- Nb3Mo2Rh [Cmmm]: r2SCAN states at the Fermi level per eV per atom of its element (Nb 4d) 0.45, states at the Fermi level per eV per atom of its element (Mo 4d) 0.44, states at the Fermi level per eV per atom of its element (Rh 4d) 0.66
- Hf3Ru2Ag [P4/mmm]: r2SCAN states at the Fermi level per eV per atom of its element (Hf 5d) 0.52, states at the Fermi level per eV per atom of its element (Ru 4d) 0.19, states at the Fermi level per eV per atom of its element (Ag 4d) 0.079
- Y4HfCo5 [P4/mmm]: r2SCAN states at the Fermi level per eV per atom of its element (Y 4d) 0.37, states at the Fermi level per eV per atom of its element (Hf 5d) 0.36, states at the Fermi level per eV per atom of its element (Co 3d) 0.21
- Mn2RhS4 [C2/m]: r2SCAN states at the Fermi level per eV per atom of its element (Mn 3d) 0.20, states at the Fermi level per eV per atom of its element (Rh 4d) 0.17, states at the Fermi level per eV per atom of its element (S 3p) 0.18